Computed values

In2Mg15Sr2 [R-3m, rhombohedral] / r2SCAN / average Bader charge of Sr: 1.28 e / average Bader charge of In: -1.67 e
Al3LaZn [I-4m2, tetragonal] / r2SCAN / average Bader charge of La: 1.36 e / average Bader charge of Zn: -0.87 e / average Bader charge of Al: -0.16 e
RhTi2Zn [P4/mmm, tetragonal] / r2SCAN / average Bader charge of Ti: 1.33 e / average Bader charge of Rh: -1.81 e / average Bader charge of Zn: -0.84 e
L21 Cu2InLu / r2SCAN / average Bader charge of Lu: 1.53 e / average Bader charge of Cu: -0.66 e / average Bader charge of In: -0.20 e
Ba2FeO6U [Fm-3m, cubic] / r2SCAN+U / average Bader charge of Ba: 1.59 e / average Bader charge of Fe: 1.94 e / average Bader charge of U: 2.72 e / average Bader charge of O: -1.30 e
Au4InSb [P2/c, monoclinic] / r2SCAN / average Bader charge of Au: -0.37 e / average Bader charge of In: 0.89 e / average Bader charge of Sb: 0.57 e
K4AmP2S8 [Ibam] / r2SCAN+rVV10 / average Bader charge of K: 0.83 e / average Bader charge of Am: 1.49 e / average Bader charge of P: 1.59 e / average Bader charge of S: -1.00 e
BrCeMoO4 [Pc, monoclinic] / r2SCAN+U / average Bader charge of Ce: 2.22 e / average Bader charge of Mo: 2.83 e / average Bader charge of O: -1.09 e / average Bader charge of Br: -0.70 e
Be2CaRb2S4 [C2/m, monoclinic] / r2SCAN / average Bader charge of Rb: 0.81 e / average Bader charge of Ca: 1.50 e / average Bader charge of Be: 1.68 e / average Bader charge of S: -1.62 e
HK2NO7S2 [P2_1/c, monoclinic] / r2SCAN / average Bader charge of K: 0.91 e / average Bader charge of N: -0.67 e / average Bader charge of H: 0.46 e / average Bader charge of S: 3.88 e / average Bader charge of O: -1.34 e
PrAuBi2 [P4/nmm] / r2SCAN+rVV10 / average Bader charge of Pr: 1.51 e / average Bader charge of Au: -0.72 e / average Bader charge of Bi: -0.39 e
Cs2MnP2Se6 [P2_1/c, monoclinic] / r2SCAN+rVV10 / average Bader charge of Cs: 0.82 e / average Bader charge of Mn: 1.18 e / average Bader charge of P: 0.43 e / average Bader charge of Se: -0.61 e
Na3ScSe6Y2 [C2/m, monoclinic] / r2SCAN+rVV10 / average Bader charge of Na: 0.86 e / average Bader charge of Y: 1.96 e / average Bader charge of Sc: 1.83 e / average Bader charge of Se: -1.39 e
Hf4CoNi [I422] / r2SCAN / average Bader charge of Hf: 0.88 e / average Bader charge of Co: -1.76 e / average Bader charge of Ni: -1.76 e
Zr2Ni21B6 [Fm-3m] / r2SCAN / average Bader charge of Zr: 1.67 e / average Bader charge of Ni: -0.08 e / average Bader charge of B: -0.29 e
Ba2Ga6PdRh [R-3m, rhombohedral] / r2SCAN / average Bader charge of Ba: 1.22 e / average Bader charge of Rh: -1.02 e / average Bader charge of Pd: -0.95 e / average Bader charge of Ga: -0.08 e
Y3Zn [Cmcm, orthorhombic] / r2SCAN / average Bader charge of Zn: -2.21 e
Al3LaNi [I4mm, tetragonal] / r2SCAN / average Bader charge of La: 1.38 e / average Bader charge of Ni: -2.59 e / average Bader charge of Al: 0.40 e
MgNi6Al8 [R-3] / r2SCAN / average Bader charge of Mg: 1.57 e / average Bader charge of Ni: -2.51 e / average Bader charge of Al: 1.68 e
CoGaHfIr [F-43m, cubic] / r2SCAN / average Bader charge of Hf: 1.67 e / average Bader charge of Co: -0.23 e / average Bader charge of Ir: -1.77 e / average Bader charge of Ga: 0.33 e
C8H9BrN2O [P2_1, monoclinic] / r2SCAN+rVV10 / average Bader charge of C: 0.16 e / average Bader charge of H: 0.20 e / average Bader charge of O: -1.28 e / average Bader charge of N: -0.85 e / average Bader charge of Br: -0.10 e
CuMnPtS4 [Imma, orthorhombic] / r2SCAN / average Bader charge of Cu: 0.60 e / average Bader charge of Mn: 1.33 e / average Bader charge of Pt: 0.55 e / average Bader charge of S: -0.62 e
CuGa2Y2 [P4/mbm, tetragonal] / r2SCAN / average Bader charge of Y: 1.51 e / average Bader charge of Cu: -0.74 e / average Bader charge of Ga: -1.14 e
LaNi4Zn [Cmmm, orthorhombic] / r2SCAN / average Bader charge of La: 1.41 e / average Bader charge of Ni: -0.35 e / average Bader charge of Zn: 0.00 e